{"compound": "[AsO4]³⁻(aq)", "system": "tetrahedral coordination, spin singlet", "method": "ωB97M-V/SMD//B3LYP-D4 with no outer waters", "HOMO energy [eV]": -8.767, "LUMO energy (may be a diffuse state) [eV]": 1.217, "continuum solvation energy [kJ/mol]": -2113.0, "dipole moment (about the center of mass) [D]": 0.01}
{"compound": "a-Al2O3 with an OH site density of 7.2 sites/nm²", "system": "bis(cyclopentadienyl)dihydridomolybdenum adsorbed on a full inhibitor layer of (dimethylamino)trimethylsilane (bound by SiMe3(NMe2) + H* → SiC3H9* + C2H7N; 2.7 per nm²), in-plane cell area 1.11 nm²", "method": "transition-state theory on optB88-vdW//r²SCAN+rVV10", "remark": "not checked against measurements; one patch of a glass that a learned potential made; the slab has a lower form; with estimated vibrations", "Arrhenius activation energy of molecular desorption (250 °C) [eV]": 0.74, "log10 of the rate constant of molecular desorption in s⁻¹ (150 °C)": 8.1, "log10 of the rate constant of molecular desorption in s⁻¹ (250 °C)": 9.9, "log10 of the rate constant of molecular desorption in s⁻¹ (350 °C)": 11.0}
{"compound": "a-HfO2 with an OH site density of 6.7 sites/nm²", "system": "reaction pyrrole → NC4H4* + H* (by N-H scission), in-plane cell area 1.19 nm²", "method": "r²SCAN+rVV10", "remark": "this method missed its lab check on barriers; a higher saddle may lie on the way; an approximate top, which may be no true saddle; one patch of a glass that a learned potential made", "activation barrier (from the adsorbed state) [eV]": 0.55, "transition-state energy (relative to the separated reactants) [eV]": -0.34}
{"compound": "perovskite cell of 8 SrTiO3 units with 1 of its strontium atoms replaced by magnesium", "system": "stress-free, space group Amm2, pseudocubic axes a ≤ b ≤ c, single domain at 0 K and fixed strain", "method": "DFT (LDA)", "remark": "the same calculation in r2SCAN+rVV10 missed its lab check; the cell is polar, so this may be a frozen ferroelectric's response; omits the quantum motion that keeps real SrTiO3 non-polar", "permittivity between fields of ±1 MV/cm (along a)": 112, "polarization induced by 1 MV/cm (along a) [μC/cm²]": 9.80, "energy density stored at 1 MV/cm (along a) [J/cm³]": 4.47}
{"compound": "titanium at the Σ5 [001](310) symmetrical tilt grain boundary in fcc rhodium", "system": "substituted for Rh, areal solute concentration 1.09 atoms/nm²", "method": "LAK + Landauer transport", "remark": "the same calculation in r2SCAN missed its lab check on pure metals' clean boundaries; may not be converged", "specific resistance added to the clean boundary's [fΩ m²]": 0.039, "specific resistance [fΩ m²]": 0.542, "mean electron reflection probability [%]": 56.3, "Landauer conductance per area [×10¹⁵ S/m²]": 1.040}
{"compound": "gas-phase oxidative addition Pt(CH3)2(cod) + H2O → PtH(CH3)2(cod)(OH)", "system": "cod: 1,5-cyclooctadiene", "method": "ωB97X-D3(BJ)", "activation entropy at 298 K and 1 bar (from separated reactants, singlet path) [J/(mol K)]": -144.3, "zero-point contribution to the activation enthalpy (from separated reactants, singlet path) [kJ/mol]": 1.0}
{"compound": "an O vacancy holding one H in amorphous InGaZnO4 of low density (5.53 g/cm³)", "system": "mean over 3 sites with 1 Ga + 2 Zn around the site", "method": "DFT-HSE06", "remark": "a learned potential made the glass; not checked against measurements", "reaction energy per H of filling the vacancy from H2 gas (negative if favourable) (charge 0 when empty and +1 when filled, Fermi level at the conduction band minimum) [eV]": -0.54, "reaction energy per H of filling the vacancy from H2 gas (negative if favourable) (charge +2 when empty and +1 when filled, Fermi level at the conduction band minimum) [eV]": -0.34}
{"compound": "NH2/NH-terminated amorphous Si3N4 (4.3 NH2/nm², 4.3 NH/nm²)", "system": "BCl3 adsorbed, in-plane cell area 1.16 nm²", "method": "transition-state theory on rev-vdW-DF2//r²SCAN+rVV10", "remark": "not checked against measurements; includes a surface proton's move; one patch of a glass that a learned potential made; the slab has a lower form", "Arrhenius activation energy of molecular desorption (250 °C) [eV]": 1.60, "log10 of the rate constant of molecular desorption in s⁻¹ (150 °C)": -1.6, "log10 of the rate constant of molecular desorption in s⁻¹ (250 °C)": 2.0, "log10 of the rate constant of molecular desorption in s⁻¹ (350 °C)": 4.5, "log10 of the rate constant of molecular desorption in s⁻¹ (450 °C)": 6.2}